Computed values

At the ωB97M-V//ωB97X-D3(BJ) level, dissociative ionization of gas-phase IrH2F2 by electron impact to give IrH2F⁺ + F + 2e⁻ (remark: not checked against measurements) shows a thermochemical threshold energy at 0 K of 13.61 eV.
At the r²SCAN+rVV10 level, the reaction OH(surface) + HCl(g) → Cl(surface) + H2O(g) on hydroxylated anatase TiO2(001), with 4.7 terminal OH per nm², after replacing 3.1 OH per nm² by Cl (cell area 1.28 nm²) (remark: not checked against measurements) shows a mean reaction energy (from zero up to this coverage) of -0.05 eV and a mean reaction energy (from 1.6 per nm² up to this coverage) of -0.04 eV.
At the LAK on r²SCAN geometries level, an O atom (bonded to 3 In and 1 Zn; 2.50 Å from the defect) at interstitial H (charge +1; as a hydroxyl; nearest metals In at 2.5 Å, In at 2.6 Å, In at 2.6 Å, In at 2.9 Å and In at 3.1 Å) in amorphous In-Ga-Zn-O (In:Ga:Zn = 10:1:1) (remark: such values missed their lab check; a learned potential made the glass) shows a quadrupole coupling C_Q of ¹⁷O of 2.99 MHz.
According to DFT (LDA), Y-substituted polar orthorhombic HfO2 with Y on 6.25% of cation sites and 1.56% of the O sites vacant to compensate it ((111) film, -3% biaxial strain, Hf30Y2O63 SQS cell, single domain, axis 1 = long axis, axis 3 ∥ P (fluorite reference)) (remark: not checked against measurements) has an elastic constant C44 of 89 GPa, an elastic constant C55 of 92 GPa and an elastic constant C66 of 135 GPa.